Q: What does DFT-HSE06 give for an O vacancy with added F near the interface of amorphous Al2O3 on β-Ga2O3(-201) (3.3 Å into β-Ga2O3 from interface 1) (remark: one site in one model; shallow levels aren't counted)?
A: The stable charge across the gap of β-Ga2O3 is 1 e.